[HSE06 hybrid DFT] Nb3Rh (Fm-3m), (110) slab, thickness t = 4.5 Å: work function Φ = 4.32 eV
[HSE06 hybrid DFT] YRh2Bi2 (Pmmn), (010) slab, thickness t = 4.7 Å: work function Φ = 3.44 eV